Compound, Symmetry, Case, Method, Result, measured
CaNi5Si3, Cmcm, -, DFT (r2SCAN), density 5.67 g/cm³; energy above competing phases -16 meV/atom; cohesive energy 4.97 eV/atom; states at Fermi level 0.43 per eV per atom, -
Ag₁₆Hg₈CrSn₇Se₈S₂₄, "Cm, No. 8", -, r²SCAN+rVV10, density 5.90 g/cm³; energy above competing phases 51 meV/atom; cohesive energy 3.10 eV/atom, -
PdGeTe₄, "P2/m, No. 10", -, r²SCAN+rVV10, density 7.47 g/cm³; energy above competing phases 23 meV/atom; cohesive energy 3.26 eV/atom; states at Fermi level 0.42 per eV per atom, -
Ba₂AcPt, "P4/nmm, No. 129", -, DFT (r2SCAN), density 5.99 g/cm³; cohesive energy 3.96 eV/atom, -
Ru₄Si₃, "Pnma, No. 62", -, DFT (r2SCAN), density 9.13 g/cm³; energy above competing phases 12 meV/atom; cohesive energy 6.14 eV/atom; states at Fermi level 0.39 per eV per atom, -
Cs2AgTaSe4, Fddd, -, DFT (r2SCAN), density 4.98 g/cm³; energy above competing phases -14 meV/atom; cohesive energy 3.94 eV/atom, -
spinel CdRh₂O₄, -, -, r²SCAN+rVV10, density 7.53 g/cm³; energy above competing phases -31 meV/atom; cohesive energy 4.56 eV/atom, -
Y₆Ga₃O₂, "I4/mmm, No. 139", -, r²SCAN+rVV10, density 5.27 g/cm³; energy above competing phases 75 meV/atom; cohesive energy 5.28 eV/atom; states at Fermi level 0.27 per eV per atom, -
SnV₂O₇, "Pa3̄, No. 205", -, r²SCAN+rVV10, density 3.31 g/cm³; energy above competing phases 35 meV/atom; cohesive energy 5.63 eV/atom, -
Tb5Ge3C, P-31m, no spin, DFT (r2SCAN), density 8.09 g/cm³; states at Fermi level 0.536 per eV per atom, -
Ag₂GeSeS₂, "Cmc2₁, No. 36", -, DFT (PBEsol), density 5.26 g/cm³; energy above competing phases 2 meV/atom, -
Mn₂₄GeSi₇O₃₂F₁₆, "Cm, No. 8", -, r²SCAN+U, density 4.11 g/cm³; energy above competing phases -2 meV/atom, -
NaInW₂O₈, "P2/c, No. 13", -, r²SCAN+rVV10, density 7.21 g/cm³; energy above competing phases -41 meV/atom; cohesive energy 5.91 eV/atom, density 7.01 g/cm³ (single crystal)
TaNb3Se2, C2/m, -, DFT (r2SCAN), density 9.13 g/cm³; energy above competing phases 11 meV/atom; cohesive energy 5.99 eV/atom; states at Fermi level 0.50 per eV per atom, -
Li₂Cu₅Si₄O₁₄, "P1̄, No. 2", -, r²SCAN+U, density 4.11 g/cm³; energy above competing phases 22 meV/atom, -
SmPt3B, P4mm, -, DFT (r2SCAN), density 15.36 g/cm³; energy above competing phases -40 meV/atom; states at Fermi level 0.13 per eV per atom, -